Calculations on AlMeCl2 adsorbed on bare monoclinic ZrO2(-111) (molecular adsorption, coverage 0.75 nm⁻²) with rev-vdW-DF2//r2SCAN+rVV10 (remark: not checked against measurements; counts from the monomer, though the vapour can be largely dimers) yield an adsorption energy (negative if bound) of -2.94 eV.

Calculations on oxygen interstitial in melt-quenched amorphous InGaZnO4 (270 K/ps) (charge 0, as a peroxide ion, with O bonded to In at 2.16 Å, In at 2.19 Å, Zn at 2.37 Å, and O bonded to Zn at 1.96 Å, Zn at 2.06 Å) with r2SCAN (remark: a learned potential made the glass) yield a d_O–O of 1.474 Å, a wavenumber of the highest harmonic normal mode of the defect in a frozen host of 878 1/cm and an average Bader charge of those O atoms of -0.71 e.

Calculations on H at an interstitial site in amorphous In-Ga-Zn oxide (In:Ga:Zn = 4:2:3 at. ratio) (model 2 (168 atoms/cell)) with DD-PBE0 + transition-state theory with r2SCAN prefactors (remark: a learned potential made the glass; the activation energy is too high, to judge by measurements) yield an activation energy for defect diffusion (charge +1, 100–400 °C) of 1.50 eV and a common logarithm of the pre-exponential diffusion constant D₀ in cm² s⁻¹, charge state +1, 100 to 400 °C of -0.7.

Calculations on the gas-phase reaction PdF2 → PdF + F with PBE0-D3(BJ) (remark: not checked against measurements; spin-orbit coupling is treated only roughly; a ground state's spin is unsure) yield a bond dissociation enthalpy, ΔH_298 of 294.4 kJ/mol and a ΔS(298 K, 1 bar) for the reaction of 131 J/(mol K).

Calculations on gaseous TaH2F2 (name: difluorodihydridotantalum) with ωB97M-V without VV10//ωB97X-D3(BJ) (remark: not checked against measurements) yield an average static electronic dipole polarizability of 6.43 Å³.

With ωB97X-D3(BJ), we obtain for gaseous CH2ClBr (name: bromochloromethane) an angle H-C-H of 112 deg.

With r2SCAN on r2SCAN+rVV10 geometries, we obtain for a surface Hf atom (bonded to 5 O, and to O of the adsorbate; 0.8 Å below the adsorbate-free surface's top heavy atom) beside intact adsorbed MeOH on bare, unpassivated (001) surface of the monoclinic polymorph of HfO2 (at a coverage of 0.95/nm²) (remark: the surface is metastable, as it has a lower form; at best metastable, as a reacted form is lower) an initial-state Bader charge of Hf (no core hole) of 2.62 e and a final-state partial charge on Hf from Bader analysis, including the charge of the core hole of 2.75 e.

Calculations on the reaction Zn(C2H5)(hfac)* → Zn(C2H5)* + hfac* on Ir(111) (hfac: hexafluoroacetylacetonate) with optB88-vdW//rev-vdW-DF2 (remark: the same calculation in rev-vdW-DF2 missed its lab check) yield a transition-state energy relative to the adsorbed reactant of 0.36 eV and an apparent activation energy relative to the gas-phase reactant of -2.24 eV.

With PBEsol, we obtain for antipolar orthorhombic (Pbca) Hf0.5Zr0.5O2 with Si on 6.25% of the cation sites (clamped to the polar phase's (111) plane at -2% biaxial strain, in its own lowest orientation, one quasi-random Hf15Zr15Si2O64 cell) (remark: not checked against measurements) a ΔE vs. polar Pca21 film of 4.7 meV per formula unit.

Calculations on the reaction CH3CH* → CH3* + CH* on Al-terminated Al3Ti(110) with harmonic transition-state theory on rev-vdW-DF2 (remark: this method missed its lab check on barriers) yield a log10 of the forward rate coefficient in s⁻¹ at 200 °C of -0.7, a log10 of the forward rate coefficient in s⁻¹ at 300 °C of 1.7, a log10 of the forward rate coefficient in s⁻¹ at 400 °C of 3.4 and a common logarithm of the rate constant of the back reaction in s⁻¹ per site, at 300 °C and unit coverages of 1.3.

Calculations on the (110) antiphase boundary in cubic ZnSe [F-43m] (after in-plane rigid-body translation from the ideal structure, repeat period 30 Å) with HSE06 on r2SCAN geometries (remark: not checked against measurements) yield a calculated band gap reduction of 1.190 eV, a valence band maximum relative to that of the perfect crystal of 0.840 eV, a conduction band minimum relative to that of the pristine bulk of -0.350 eV and a calculated reference band gap, defect-free bulk of 2.420 eV.

With transition-state theory on rev-vdW-DF2//r2SCAN+rVV10, we obtain for bis(dimethylamino)dimethylsilane adsorbed on clean Mo(110) (supercell area of 1.12 nm²) (remark: this method missed its lab check on desorption; crowded by its periodic images) an activation energy of non-dissociative desorption at 250 °C (Arrhenius) of 1.58 eV, a lg(k_des/s⁻¹), molecular desorption, T = 150 °C of 2.6, a lg(k_des/s⁻¹), molecular desorption, T = 250 °C of 6.2, a lg(k_des/s⁻¹), molecular desorption, T = 350 °C of 8.7 and a lg(k_des/s⁻¹), molecular desorption, T = 450 °C of 10.4.

With harmonic transition-state theory on rev-vdW-DF2, we obtain for loss of one O atom from adsorbed HCHO to the surface, forming CH2* and O*, on Si-terminated NiSi2(111) (remark: this method missed its lab check on barriers) a log10 of the forward rate coefficient in s⁻¹ at 200 °C of 3.1, a log10 of the forward rate coefficient in s⁻¹ at 300 °C of 5.0, a log10 of the forward rate coefficient in s⁻¹ at 400 °C of 6.2, a common logarithm of the rate constant of the back reaction in s⁻¹ per site, at 300 °C and unit coverages of 5.0 and a log10 of the reactive sticking coefficient at 300 °C of -0.3.

With RPBE, we obtain for a 4-atom Cu cluster on bare θ-TaN(0001), ending in Ta (unreacted with the surface) (remark: the same calculation in r2SCAN+rVV10 missed its lab check) an energy of the heaped or upright form less the flat-lying form of 1.15 eV.

Calculations on a surface O atom (bonded to H and Si, and to Hf of the adsorbate; level with the adsorbate-free surface's top heavy atom) beside the adsorbed product of the step O-Hf(OMe)3* + H2S → O-Hf(OMe)2(SH)* + MeOH (earlier: Hf(OMe)4 monomer binds at O-H and loses OMe as MeOH) on (101) surface of α-cristobalite SiO2 with a single-silanol density of 4.9 nm⁻² (at a coverage of 0.61/nm²) with PBEsol ΔSCF on r2SCAN+rVV10 geometries (remark: its lab check passed, but had no case like this; the product may have lower forms) yield an O 1s core ionization energy (relative to the vacuum level of the surface with no adsorbate, calibrated using one experimental peak) of 539.27 eV and an O 1s CLS relative to the substrate component of 1.33 eV.

Calculations on one HF molecule in amorphous SiOCN network in which 11% of the atoms are hydrogen (simulation cell Si40O40N18C10H14) (at rest in the deepest energy well of a single cell, centered 1.73 Å from the closest atom of the undisturbed matrix, with a closest contact of 1.68 Å between H and N) with r2SCAN+rVV10 (remark: the glass is a bond-switching model; for the intact gas, which may also react with the glass) yield a net Bader charge on the molecule of -0.07 e, an intramolecular bond distance of 0.979 Å, a max. atomic displ. (host atoms) of 0.43 Å and a strain energy E_strain of the host glass of 0.08 eV.